First-principles data

BSG oxide with a 4:15 B-to-Si atomic ratio (simulation cell Si30B8O72), one He atom, at one cell's lowest site, centred 2.92 Å from the nearest atom of the undisturbed glass, closest contact He to O 2.93 Å | r2SCAN on r2SCAN+rVV10 geometries (remark: not checked against measurements; the glass is a bond-switching model) | solution energy (from the free gas, negative if bound) 0.00 eV
dinickel silicide [No. 62], Cr_Si defect, rich limits set by the pure elements or spontaneous vacancies, ignoring other compounds | r2SCAN (remark: not checked against measurements) | solution energy (Ni-rich, Cr from bulk Cr) 0.44 eV | solution energy (Si-rich, Cr from bulk Cr) 2.02 eV
tantalum(III) nitride [No. 187], Rh_Ta defect, rich limits set by the pure elements or spontaneous vacancies, ignoring other compounds | r2SCAN (remark: not checked against measurements) | solution energy (Ta-rich, Rh from bulk Rh) 3.77 eV | solution energy (N-rich, Rh from bulk Rh) 1.12 eV
titanium carbosilicide [No. 194], Li_i defect | PBEsol on r2SCAN geometries (remark: not checked against measurements) | solution energy (against bulk Li) 1.31 eV
titanium [No. 194], Ru_i defect | RPBE on r2SCAN geometries (remark: not checked against measurements) | solution energy (against bulk Ru) 0.99 eV
Ta4N5 [No. 87], La_Ta defect, rich limits set by the pure elements or spontaneous vacancies, ignoring other compounds | PBEsol on r2SCAN geometries (remark: not checked against measurements) | solution energy (Ta-rich, La from bulk La) 2.78 eV | solution energy (N-rich, La from bulk La) -0.05 eV
Ti2AlC [No. 194], substitutional vanadium impurity at the Al site | optB86b-vdW on r2SCAN geometries (remark: not checked against measurements) | solution energy (against bulk V and bulk Al) 2.10 eV
MoSi2 [I4/mmm], Cl trapped at a vacancy of Si, Cl next to 5 Mo and 9 Si, including the vacancy's formation, Cl taken from HCl with release of H2, removed Si referred to the pure element | r2SCAN+rVV10 on rescaled r2SCAN geometries (remark: not checked against measurements; vacancy energies converge slowly with the cell's size in this crystal) | solution energy (without zero-point energy) 4.52 eV | solution energy (with zero-point energy from r2SCAN) 4.52 eV